Computed values

MoNNb (Pmn21) by HISS -> volume 12.4 Å³ per atom
LuNbS4 (C2/c) by DFT (PBEsol) (remark: without LO-TO splitting) -> highest zone-center phonon 430 cm⁻¹
Bi3ScSe3Te3 (R3m) by r2SCAN+D3(BJ) -> hole mass (harmonic mean over directions) 0.872 m_e
AgCaClSe (R-3m), under biaxial strain of +3% in the (0001) plane by HSE06+D3 -> volume 24.7 Å³ per atom